Simulation summary

According to hybrid DFT (HSE06), trigonal AlSiTe<sub>3</sub> in #162 has a computed least direct gap of 1.86 eV.